Simulation summary

According to r2SCAN+U, Li2VO3 (space group Cc) has a K_0 of 111 GPa.

According to HSE, Ge5Se2 (space group Cmmm) has a computed energy band gap of 0.00 eV.